Simulation summary

cubic intermetallic Co₃Au (space group Pm-3m, #221)
functional: PBE
magnetization M: 1.29 μB/atom